compound, symmetry, case, method, calculated E_gap [eV], experiment
ordered In0.5Ga0.5P, Cm, under an applied pressure of 2 GPa, HSE06@PBE, 2.05, "In0.5Ga0.5P (alloy, F-43m) at ambient pressure: band gap = 1.85 eV (direct)"
stannite Cu2HgGeS4, -, -, r2SCAN, 0.31, "Cu2HgGeS4 (high-temperature orthorhombic, Pmn21): band gap = 1.6 eV"